- trigonal ordered InP0.5As0.5 (P3m1), with the lattice vectors of In2PSb: MACE-MPA-0 (machine-learned potential) (remark: without LO-TO splitting) ω_max(Γ) 290 cm^-1
- trigonal VInSbF6 (P3), +2% equibiaxial strain in (0001), other strain components zero: rVV10 (remark: without LO-TO splitting) ω_max(Γ) 391 cm^-1